Simulation summary

compound, symmetry, case, method, remark, result, experiment
AgAl8CuNi6, Cmmm, -, DFT (r2SCAN), doubtful: it includes the strain energy of another functional's geometry, heat of formation -0.5 eV atom⁻¹, -
(11-20) silicon carbide surface, R-3m, 13.9 Å film, rev-vdW-DF2, -, WF 5.1 eV, "SiC (4H, P63mc): work function = 4.5 eV"
auricupride (AuCu3), -, "(111) surface plane, 8.6 Å film", EAM (force field), -, surface energy per unit area 1.3 J/m^2, -
PbSSnTe, R3m, -, PET-OMAD-S (machine-learned potential), -, lowest Γ-point phonon frequency excluding acoustic modes (imaginary reported as negative) 42.93 cm^-1, -
Al2AsGa2P3, Cm, -, r2SCAN+rVV10, doubtful: it includes the strain energy of another functional's geometry, heat of formation -0.6 eV atom⁻¹, -
GaIn2P3, P3m1, "substitutional Ge on the In site (Ge_In) (site 2 of 2), 1 in 8", DFT (PBEsol), doubtful, substitution energy 0.9 eV, -
greenockite (cadmium sulfide), -, "(10-10) surface plane, 3.6 Å film", DFT (PBEsol), -, surface energy per unit area 0.3 J/m^2, -
(10-10) O6TeW surface, R-3, 7.3 Å film, DFT (PBEsol), -, ionization potential 7.9 eV, -